When the Ru(PF2)2(PF3)2* fragmentation step giving Ru(PF2)2(PF3)* + PF3* on an Ru(0001) slab is calculated with optB88-vdW//rev-vdW-DF2 (remark: the same calculation in rev-vdW-DF2 missed its lab check), the reaction barrier measured from the adsorbed reactant is 0.68 eV.

We ran r2SCAN on interstitial H in amorphous InGaZnO4 (cooled at 270 K/ps) (remark: a learned potential made the glass; not checked against measurements; in r2SCAN it would probably ionise first at some sites) and found that its standard deviation among sites of the lowest barrier to a single H jump between cations, q = -1 is 0.36 eV.

When the gas-phase dissociative ionization e⁻ + In(CH2SiMe3)Cl2 → In(CH2SiMe3)Cl + Cl⁺ + 2 e⁻ is calculated with ωB97M-V//ωB97X-D3(BJ) (remark: not checked against measurements), the thermodynamic threshold energy at 0 K is 16.94 eV.

We ran harmonic transition-state theory on RPBE//rev-vdW-DF2 on the reaction Ta(CH3)3Cl* → Ta(CH3)3* + Cl* on Si-terminated TaSi2(10-12) and found that its log10 k_fwd (s⁻¹) at 200 °C is 4.4, its log10 k_fwd (s⁻¹) at 300 °C is 5.7 and its log10 k_fwd (s⁻¹) at 400 °C is 6.5.

We ran r²SCAN+rVV10 on the reaction O-H* + Hf(OiPr)4 → O-Hf(OiPr)3* + iPrOH (Hf(OiPr)4 = tetraisopropoxohafnium) at a full inhibitor layer of acetic acid (bound by AcOH + OH* → C2H3O2* + H2O; 3.4 per nm²), less one molecule per cell, on a-SiO2 (4.1 OH/nm²) (slab cell with a surface area of 1.45 nm²) (remark: not checked against measurements; one patch of a glass that a learned potential made; the slab has a lower form) and found that its reaction energy to the adsorbed products, relative to the separated reactants is -1.80 eV.

When H3PO4-assisted hydrolysis of the Si–N bond in the silicon nitride cluster model Si(NH2)2F-NHSiH3 in aqueous solution (1 M etchant, 3 more waters treated explicitly, associative channel, distinct from the lowest-lying path found) is calculated with ωB97M-V/SMD//B3LYP-D4 (remark: this method missed its lab check; ωB97M-V's Si-N barriers are far below those from measured etch rates), the Gibbs free energy of activation ΔG‡ at 25 °C for the greatest climb from the reactants or any previously reached minimum is 89.9 kJ mol⁻¹.

When dissociation of adsorbed SiF4 into SiF3* and F* on Si-terminated NiSi2(111) is calculated with optB88-vdW//rev-vdW-DF2 (remark: not checked against measurements), the reaction energy for separately adsorbed reactants and products is -0.59 eV.

When antipolar orthorhombic (Pbca) Hf0.5Zr0.5O2 doped with 6.25 cat.% Cd, charge-compensated by oxygen vacancies on 3.12% of the O sites (zero pressure, one Hf15Zr15Cd2O62 SQS) is calculated with r²SCAN+rVV10, the effective coordination number (ECN) of O is 3.4 and the mean interatomic distance from O to its bonded neighbors is 2.137 Å.

We ran transition-state theory on r²SCAN+rVV10 on H2 adsorbed on bare W(110) (1.13 nm² cell, gas at 10 Pa) (remark: the adsorbed molecule has a nearly broken bond) and found that its log10(θ) at adsorption-desorption equilibrium for the intact molecule, 250 °C, reactions ignored is -4.5.

We ran PBEsol on non-polar orthorhombic (Pbcn) HfO2 with Ti on 25% of the cation sites (stress-free, one quasi-random Hf24Ti8O64 cell) (remark: not checked against measurements) and found that its shortest pseudocubic lattice parameter is 4.824 Å, its second-longest pseudocubic lattice parameter is 5.113 Å and its largest pseudocubic lattice parameter is 5.659 Å.

When Cr single atom on defective free-standing 1H-MoS2 monolayer with a four-atom vacancy (1 Mo + 3 neighbouring S) cut from the upper side (adsorbed from above, 77-atom sheet supercell) is calculated with r²SCAN+rVV10, the HOMO energy relative to the vacuum level on the atom's side is -5.83 eV and the LUMO energy relative to the vacuum level on the atom's side is -5.43 eV.

When an In atom (bonded to 5 O; 3.14 Å from the defect) at interstitial H (charge +1; as a hydroxyl; nearest metals In at 2.7 Å, In at 2.7 Å, In at 2.8 Å, In at 3.0 Å and In at 3.1 Å) in a-InGaZnO (In:Ga:Zn = 4:1:1) is calculated with LAK on r²SCAN geometries (remark: such values missed their lab check, which had only other elements; a learned potential made the glass; the structure isn't a minimum in HSE06; includes a lasting rearrangement of the glass; the sign means little, as η is near 1), the ¹¹⁵In quadrupolar coupling constant C_Q is -349 MHz.

When a surface Ni atom (bonded to 4 Si, and to S of the adsorbate; 0.2 Å above the adsorbate-free surface's top heavy atom; one of 2 alike) beside intact adsorbed H2S on clean NiSi(010) (Pnma setting, b the shortest axis) (surface coverage 0.89 nm⁻²) is calculated with PBEsol ΔSCF on r²SCAN+rVV10 geometries (remark: its lab check passed, but had no case like this; the thin slab distorts; the surface is metastable, as it has a lower form; its calibration, in a metal, may not carry over; at best metastable, as a reacted form is lower; a bond of the surface opens), the Ni 2p3/2 BE (vs. E_F, one-point calibration to experiment) is 852.94 eV.

We ran r2SCAN on an O atom (bonded to 1 In, 1 Ga and 1 Zn; 2.82 Å from the defect) at interstitial H (charge -1; as H on metal; nearest metals Ga at 1.6 Å, In at 2.2 Å, Ga at 3.0 Å, Zn at 3.0 Å and Ga at 3.3 Å) in a-InGaZnO (In:Ga:Zn = 2:3:1) (remark: not checked against measurements; a learned potential made the glass; usually not the lowest form at this charge; includes a lasting rearrangement of the glass; without the cell's charged background, about 0.2 eV higher per unit of positive charge; with the core hole its sign may differ) and found that its O 1s binding energy shift in the initial-state approximation, relative to the O mean in the pristine film is -0.17 eV and its defect-induced initial-state shift in the O 1s binding energy of the same atom is -0.19 eV.

We ran LAK on r²SCAN geometries on an O atom (bonded to 1 In and 2 Ga; 3.24 Å from the defect) at interstitial H (charge +1; as a hydroxyl; nearest metals Ga at 2.4 Å, Ga at 2.5 Å, In at 2.5 Å, Ga at 2.8 Å and Ga at 2.9 Å) in a-In-Ga-O (cation ratio In:Ga = 1:5) (remark: such values missed their lab check; a learned potential made the glass) and found that its NQCC C_Q for ¹⁷O is 4.66 MHz.

When an isolated Co atom on suspended defect-free graphene, strained 6% biaxially in tension is calculated with r²SCAN+rVV10 (remark: not checked against measurements), the energy barrier for passing through the monolayer from the landing site is 2.41 eV.

We ran ωB97M-V//r²SCAN+rVV10 on ZnEt2 adsorbed on bare monoclinic ZrO2(-111) (not dissociated, surface concentration 0.75E14 cm-2) (remark: not checked against measurements) and found that its binding energy to the surface (negative if bound) is -1.62 eV.

When gaseous MnBr(CO)4 (name: bromotetracarbonylmanganese) is calculated with ωB97M-V without VV10//ωB97X-D3(BJ), the total dipole moment is 2.51 D.

When an O monovacancy in monoclinic HfO2 (charge -2, spin 1, on the O site with 4 Hf at a mean 2.20 Å, about C1 symmetry, nucleus: O with 4 Hf at 2.11 to 2.25 Å, 4.53 Å from the atom with the most spin) is calculated with HSE06 (remark: the ground state is unsure), the ¹⁷O A-tensor eigenvalue of smallest magnitude is -0.22 MHz, the intermediate-magnitude principal value of the ¹⁷O hyperfine tensor is -0.68 MHz, the largest-magnitude principal value of the ¹⁷O hyperfine tensor is -5.45 MHz and the core contribution to the ¹⁷O Fermi contact term is 0.70 MHz.

We ran r2SCAN on Zn-site-doped ZnO (P63mc, [Si]/([Si]+[Zn]) = 2.78%, N_Si = 1.2×10²¹ cm⁻³) (periodic dopants in the neutral charge state, lattice vectors of the r2SCAN-relaxed undoped host) (remark: not checked against measurements) and found that its shift of the Fermi level relative to the conduction band edge due to spin-orbit coupling (rigid-band undoped host, same electron count) is 0.000 eV.

When interstitial H in amorphous Ga-Zn oxide (Ga:Zn = 1:2) (mean over samples) is calculated with HSE06 (relaxed in HSE06) (remark: a learned potential made the glass; the activation energy is too high, to judge by measurements), the long-range diffusion barrier relative to the most stable site, q = +1 is 1.44 eV.

When Se on Sn's site in free-standing monolayer SnSe (puckered) is calculated with r²SCAN+rVV10 with spin–orbit coupling (remark: depends on the cell's size; the same atoms are lower as another defect; one charge is never the lowest in HSE06 (negative U); such values missed their lab check), the (0/-) charge transition level above the VBM is 0.27 eV, the (0/-) charge transition level below the CBM is 1.03 eV and the Fermi-level position of the 0/-1 charge-state transition, with the vacuum level as zero is -4.38 eV.

When Si nitride Si-N bond cleavage by H2PO4⁻ (Si(OH)3-N(SiH3)2 cluster, aqueous phase) (3 additional explicit H₂O, etchant at 1 mol L⁻¹, associative reaction path) is calculated with PBE0-D3(BJ)/SMD//B3LYP-D4 (remark: this method missed its lab check; the change with temperature is unreliable; ωB97M-V's Si-N barriers are far below those from measured etch rates), the log₁₀(k_TST/s⁻¹) per bond (80 °C, [etchant] = 1 M) is 1.9 and the log₁₀(k_TST/s⁻¹) per bond (160 °C, [etchant] = 1 M) is 1.9.

When an isolated neutral Li–Zr atom pair (lowest state found, E_int/V_nn, with V_nn the nuclear repulsion energy) is calculated with scalar-relativistic r²SCAN (remark: not checked against measurements; r2SCAN's free Zr atom has a configuration that isn't the lowest in CCSD(T)), the ratio of the interatomic potential to the unscreened nuclear Coulomb repulsion at 1.2 Å is 0.00920, the ratio of the interatomic potential to the unscreened nuclear Coulomb repulsion at 1.3 Å is 0.00666, the ratio of the interatomic potential to the unscreened nuclear Coulomb repulsion at 1.4 Å is 0.00490, the ratio of the interatomic potential to the unscreened nuclear Coulomb repulsion at 1.5 Å is 0.00369, the ratio of the interatomic potential to the unscreened nuclear Coulomb repulsion at 1.6 Å is 0.00282 and the ratio of the interatomic potential to the unscreened nuclear Coulomb repulsion at 1.8 Å is 0.00138.